compound & functional & remark & result \\
\hline
Im-3m Li(100) on P6/mmm YB2(10-11) & r2SCAN+rVV10 & - & W_sep 1.66 J/m2; shortest interatomic distance across the interface 2.26 Å; work function difference (Li minus YB2) -0.263 eV \\
film of Gd2BiO2(001) on ScRh3(100), coincidence cell 2 & r2SCAN+rVV10 & - & W_sep 3.31 J/m2; shortest interatomic distance across the interface 2.76 Å; work function difference (Gd2BiO2 minus ScRh3) -0.951 eV \\
film of YAlO3(100) on MnTiO3(10-14) & r2SCAN+rVV10 & - & W_sep 2.18 J/m2; shortest interatomic distance across the interface 1.96 Å; dipole potential step across the interface -0.408 eV \\
film of YGa2(0001) on Cu2SiS3(010) & r2SCAN+rVV10 & this method failed a lab check: work of separation & W_sep 2.25 J/m2 \\
film of Mg(10-10) on MoGe2(001) & r2SCAN+rVV10 & - & W_sep 2.17 J/m2; shortest interatomic distance across the interface 2.62 Å; work function difference (Mg minus MoGe2) -0.627 eV \\
P-31m Ta2N(0001) on P63/mmc Dy(0001) & r2SCAN+rVV10 & - & W_sep 3.35 J/m2; shortest interatomic distance across the interface 2.16 Å; work function difference (Ta2N minus Dy) 1.46 eV \\
film of hexagonal C(0001) on PtSi(101) & r2SCAN+rVV10 & - & W_sep 0.464 J/m2; shortest interatomic distance across the interface 3.36 Å; work function difference (C minus PtSi) -1.13 eV \\
Im-3m Li(110) on P63/mmc V2AlC(0001) & r2SCAN+rVV10 & - & W_sep 2.12 J/m2; shortest interatomic distance across the interface 2.66 Å; work function difference (Li minus V2AlC) -1.67 eV \\